pristine Cu(111), surface Cu atom (bonded to 9 Cu, and to I of the adsorbate; level with the adsorbate-free surface's top heavy atom; one of 2 alike) beside intact adsorbed CH3I, adsorption density 1.14 nm⁻² | r²SCAN on r²SCAN+rVV10 geometries | Bader atomic charge q(Cu) in the electronic ground state 0.03 e | Bader atomic charge q(Cu) in the core-hole final state, hole charge counted 0.53 e